When Ca at a Σ3(110) twist GB in bcc Mo (ground-state solute position, one solute per 0.84 nm² of boundary) is calculated with DFT-r2SCAN, the minimum Ca-Mo distance from the solute is 2.73 Å, the atoms-in-molecules (AIM) charge of the Ca solute atom is 1.06 e and the Voronoi volume VV of solute Ca is 17.3 Å^3. We ran LAK on r2SCAN geometries on an O atom (bonded to 2 In and 2 Zn; 2.60 Å from the defect) at two interstitial H from a split H2 (charge 0; as one H on metal and a hydroxyl; the metals nearest to either H are Zn at 1.7 Å, In at 2.1 Å, In at 2.6 Å, In at 2.8 Å and In at 2.9 Å) in a-InZnO (In:Zn = 2:1) (remark: such values missed their lab check; a learned potential made the glass) and found that its ¹⁷O quadrupole coupling C_Q (eQV_zz/h) is 1.07 MHz. When the ligand transfer F* + Sn(acac)2 → acac* + SnF(acac), which hands acac to a top Hf atom (originally bonded to 6 F) on HfF4(100) (1.52 nm² cell) is calculated with HSE06-D3(BJ)//r2SCAN+rVV10 (remark: not checked against measurements), the energy of adsorption before the reaction step (negative if bound) is -1.92 eV, the overall reaction energy, separated reactants to separated products is -1.38 eV, the reaction energy to the adsorbed products, referenced to the separated reactants, excluding desorption is -1.62 eV, the energy of the desorbed gaseous product relative to its adsorbed state is 0.24 eV and the reaction energy ΔE = E(separated products) − E(separated reactants), lowest-energy surface structure found is -1.46 eV. We ran optB88-vdW//rev-vdW-DF2 on CH2OH adsorbed on Ru(0001) precovered with 5.9 C2H5 per nm² (1.02 nm² cell) (remark: the same calculation in rev-vdW-DF2 missed its lab check on clean surfaces) and found that its E_f [CH4(g)/H2O(g)/H2(g) reference] is 1.56 eV and its ΔΔE_ads vs. clean surface (positive = weaker binding) is 0.74 eV. When SiClCH2CHCH2 adsorbed on the NiSi (010) facet terminated by nickel and silicon (b axis shortest, c axis longest) is calculated with RPBE//rev-vdW-DF2 (remark: the same calculation in rev-vdW-DF2 missed its lab check), the formation energy ΔEf with respect to gaseous CH4, SiH4, HCl and H2 is 1.42 eV. We ran DFT-HSE06 on fluorine occupying one selenium site in a single layer of 2H-WSe2 in vacuum with both in-plane lattice constants reduced by 2% (remark: such sites, shapes and spins missed their lab check) and found that its net magnetic moment from spin at q = -1 is 0.0 μ_B, its nearest-neighbour F–W distance in charge state -1 is 2.21 Å and its F Bader charge, charge state -1 is -0.76 e. When Ga migration by the vacancy mechanism in TiC [Fm-3m] (on C's site, paired with a vacancy of C, rich limits set by the pure elements or spontaneous vacancies, ignoring other compounds) is calculated with PBEsol on r2SCAN geometries (remark: the same calculation in r2SCAN missed its lab check; diffusion in real samples may be far faster), the diffusion activation energy at the equilibrium vacancy concentration under Ti-rich conditions is 2.59 eV and the diffusion activation energy at the equilibrium vacancy concentration under C-rich conditions is 3.26 eV. We ran r2SCAN with HSE06 band edges on a Bi(Y) center in YAG (YAG) [#230] and found that its zero-phonon energy for electron capture at a centre of charge +1 is 4.66 eV, its lattice reorganization energy λ (e⁻ capture, initial q = +1) is 0.83 eV, its mean phonon energy Eph for capture of an electron by the +1 charge state is 75 meV, its lower limit of the Huang-Rhys parameter for electron capture at q = +1 is 11.1, its configuration-coordinate crossing-point barrier for electron capture by the +1 charge state is 4.38 eV and its spectral width of the emission at T = 300 K (e⁻ capture, initial q = +1) is 0.62 eV. When a C atom (in CO; bonded to O, and to Ir of the surface) of reacted Cr(CO)6 (split into C4CrO4 (on Ir), CO2 (with O from the slab, with no bond to the surface) and CO (on Ir)) on (2×2) phase of fcc-site O on Ir(111) at 1/4 ML coverage (surface coverage 0.98 nm⁻²) is calculated with r2SCAN on r2SCAN+rVV10 geometries (remark: other products may be lower), the Bader atomic charge q(C) in the electronic ground state is 0.99 e, the atoms-in-molecules (AIM) charge on C with the core vacancy present and its charge counted is 0.29 e and the core-hole-induced increase in the adsorbate's Bader electron count (overestimates CT) is 1.11. When an O atom (bonded to 2 In and 2 Zn at 1.95 to 2.48 Å) in a-InZnO (In:Zn = 1:2) (undefected host, quenched structure no. 6) is calculated with HSE06 on r2SCAN geometries (remark: such values missed their lab check; a learned potential made the glass), the ¹⁷O quadrupole coupling C_Q (eQV_zz/h) is 2.11 MHz. We ran DFT-HSE06 on the (Si(Hf)–Sc(Hf)) defect complex in ordered Hf0.5Zr0.5O2 [#7] (polar orthorhombic phase, Hf and Zr in alternate (001) planes, charge 0, spin 1/2, about C1 symmetry, nucleus: O with 1 Si at 1.88 Å, 1 Hf at 2.10 Å and 1 Zr at 2.24 Å, 2.21 Å from the atom with the most spin) (remark: a lower, rearranged state exists) and found that its ¹⁷O principal hyperfine coupling constant (smallest in magnitude) is -12.4 MHz, its oxygen-17 hyperfine interaction tensor eigenvalue with the middle absolute value is -13.1 MHz, its ¹⁷O A-tensor eigenvalue of largest magnitude is -137 MHz and its core-polarisation term of the isotropic ¹⁷O HFCC is 35.3 MHz. When a 6-atom Rh cluster on α-cristobalite SiO2(101) with 4.9 NH2 per nm² (unreacted with the surface) is calculated with r2SCAN+rVV10 (remark: this method missed its lab check; may include a change of the surface itself; the surface is metastable, as it has a lower form; the flat form isn't level), the relative energy of the upright or heaped isomer with respect to the flat-lying isomer is -1.55 eV.